First-principles data

Compound  Symmetry  Theory  Theoretical E_gap [eV]
trigonal W3ReSSe7  P3m1  LDA  0.00